wurtzite aluminium nitride, hafnium–titanium defect pair (HfAl–TiAl), charge 0, spin 1, about C1 symmetry, nucleus: Al with 4 N at 1.82 to 1.90 Å, 3.23 Å from the atom with the most spin by HSE (remark: the isotropic part lacks core polarization) => principal ²⁷Al hyperfine value (smallest in size) 19.5 MHz, principal ²⁷Al hyperfine value (middle in size) 20.0 MHz, principal ²⁷Al hyperfine value (largest in size) 23.6 MHz
α-Al2O3 in R-3c, C on O's site next to Y on Al's site, charge +1, spin 1/2, about C1 symmetry, nucleus: Al with 5 O at 1.86 to 1.99 Å and 1 C at 2.10 Å, 2.1 Å from the atom with the most spin by HSE (remark: a lower, rearranged state exists; the isotropic part lacks core polarization) => principal ²⁷Al hyperfine value (smallest in size) 31.4 MHz, principal ²⁷Al hyperfine value (middle in size) 31.9 MHz, principal ²⁷Al hyperfine value (largest in size) 51.8 MHz
ordered Hf0.5Zr0.5O2 in Pc, aluminum–tantalum defect pair (AlHf–TaHf), polar orthorhombic phase, Hf and Zr in alternate (001) planes, charge +1, spin 1/2, about C1 symmetry, nucleus: Al with 6 O at 1.91 to 1.98 Å, part of the defect, 1.95 Å from the atom with the most spin by HSE (remark: the isotropic part lacks core polarization) => principal ²⁷Al hyperfine value (smallest in size) -24.6 MHz, principal ²⁷Al hyperfine value (middle in size) -27.2 MHz, principal ²⁷Al hyperfine value (largest in size) -27.6 MHz
cassiterite (tin(IV) oxide), aluminum–gallium defect pair (AlSn–GaSn), charge -1, spin 1/2, about Cs symmetry, nucleus: Al with 6 O at 1.87 to 2.09 Å, part of the defect, 2.09 Å from the atom with the most spin by HSE (remark: the isotropic part lacks core polarization) => principal ²⁷Al hyperfine value (smallest in size) -11.3 MHz, principal ²⁷Al hyperfine value (middle in size) -14.1 MHz, principal ²⁷Al hyperfine value (largest in size) -14.3 MHz
carbon in Fd-3m, aluminum–nitrogen defect pair (AlC–NC), charge -1, spin 1/2, about Cs symmetry, nucleus: Al with 1 N at 1.71 Å and 3 C at 1.78 to 1.80 Å, part of the defect, 2.64 Å from the atom with the most spin by HSE (remark: the isotropic part lacks core polarization) => principal ²⁷Al hyperfine value (smallest in size) -1.48 MHz, principal ²⁷Al hyperfine value (middle in size) -3.72 MHz, principal ²⁷Al hyperfine value (largest in size) -3.80 MHz
HfO2 in Pca21, Al on Hf's site next to a vacancy of O, charge +2, spin 1/2, on the O site with 4 Hf at a mean 2.18 Å, about C1 symmetry, nucleus: Al with 6 O at 1.92 to 1.96 Å, part of the defect, 1.93 Å from the atom with the most spin by HSE (remark: the electron may be partly the host's own; the isotropic part lacks core polarization) => principal ²⁷Al hyperfine value (smallest in size) -24.9 MHz, principal ²⁷Al hyperfine value (middle in size) -27.6 MHz, principal ²⁷Al hyperfine value (largest in size) -28.0 MHz